Calculated properties

According to DFT (LDA), the Al1 B4 Mg1(100) surface in Immm, No. 71 (6.1 Å thick) (remark: doubtful: it includes the strain energy of another functional's geometry) has a surface energy of 2.8 J/m2. At the SCAN level, the Al1 Ru1 Ti2(110) surface in P4/mmm, No. 123 (8.8 Å thick) (remark: doubtful: it includes the strain energy of another functional's geometry) shows a surface energy of 2.0 J/m2. At the PBE+U level, the anatase TiO$_{2}$(110) surface in I4$_{1}$/amd, No. 141 (5.3 Å thick) (remark: doubtful: it includes the strain energy of another functional's geometry) shows a surface energy of 1.3 J/m2. Experiment gives TiO2 (anatase, I41/amd) a mean surface energy of 0.7 J/m². At the PW91 level, the Ge1 Si1 W1(001) surface in Cmcm, No. 63 (4.6 Å thick) (remark: doubtful: it includes the strain energy of another functional's geometry) shows a surface energy of 1.7 J/m2. At the DFT (PBE) level, the Ni3 Pd1(100) surface in Pmmn, No. 59 (8.4 Å thick) shows a surface energy of 1.6 J/m2. According to PET-MAD-S 1.6 (machine-learned potential), the Au1 Sn3(110) surface in P4/mmm, No. 123 (6.3 Å thick) has a surface energy of 0.5 J/m2. At the DFT (LDA) level, the (10-10) surface of Zr3C2N in P6322 (14.6 Å film) (remark: doubtful: it includes the strain energy of another functional's geometry) shows a surface energy of 3.1 J/m2. At the PET-MAD-S 1.6 (machine-learned potential) level, the (101) face of khatyrkite (Al$_{2}$Cu) (9.4 Å thick) shows a surface energy of 1.3 J/m2. According to PBE+D3, the B1 LiCl(001) surface (10.3 Å thick) has a surface energy of 0.4 J/m2. According to MACE-MPA-0 (machine-learned potential), the (001) surface of Sr2CuO4 in I4/mmm (18.1 Å film) has a surface energy of 0.5 J/m2. According to PET-OMAD-S (machine-learned potential), the (010) surface of ZrTiSi4 in Amm2 (9.0 Å film) has a surface energy of 2.0 J/m2. At the DFT (PBEsol) level, the (11-20) surface of TaNb3N4 in P-6m2 (5.9 Å film) shows a surface energy of 2.9 J/m2. At the vdW-DF2 level, the Ba1 Cu1 O3 Sr1(100) surface in Pmmn, No. 59 (7.4 Å thick) (remark: doubtful: it includes the strain energy of another functional's geometry) shows a surface energy of 1.3 J/m2. According to vdW-DF, the hexagonal HfB$_{2}$(11$\bar{2}$0) surface (7.8 Å thick) (remark: doubtful: it includes the strain energy of another functional's geometry) has a surface energy of 3.4 J/m2. At the MACE-MPA-0 (machine-learned potential) level, the Cr2 Ni1 Te4(001) surface in C2/m, No. 12 (17.9 Å thick) shows a surface energy of 0.8 J/m2. At the RPBE level, the F1 Rb1(001) surface in Fm$\bar{3}$m, No. 225 (16.4 Å thick) (remark: doubtful: it includes the strain energy of another functional's geometry) shows a surface energy of 0.0 J/m2. At the PET-MAD-S 1.6 (machine-learned potential) level, the Ni1 Rb2 Te2(010) surface in Immm, No. 71 (12.3 Å thick) shows a surface energy of 0.4 J/m2. According to DFT (PBEsol), the Ge2 Hf1 Si2 Ti1(110) surface in F222, No. 22 (6.5 Å thick) has a surface energy of 1.8 J/m2. At the DFT (LDA) level, the (100) surface of TaNbN2 in Imm2 (5.8 Å film) (remark: doubtful: it includes the strain energy of another functional's geometry) shows a surface energy of 3.9 J/m2. According to PW91, the rock salt ZnO(001) surface in Fm$\bar{3}$m, No. 225 (10.7 Å thick) (remark: doubtful: it includes the strain energy of another functional's geometry) has a surface energy of 0.5 J/m2. At the DFT (r2SCAN) level, the (11-20) surface of GaAlNAs in P3m1 (7.1 Å film) (remark: doubtful: it includes the strain energy of another functional's geometry) shows a surface energy of 0.2 J/m2. According to DFT (PBEsol), the N1 Zr2(100) surface in P4$_{2}$/mnm, No. 136 (13.4 Å thick) has a surface energy of 2.6 J/m2. At the DFT (PBEsol) level, the pyrite-type PdSb$_{2}$(001) surface (12.9 Å thick) shows a surface energy of 0.7 J/m2. At the WC level, the B2 PtAl(110) surface (15.3 Å thick) (remark: doubtful: it includes the strain energy of another functional's geometry) shows a surface energy of 1.2 J/m2.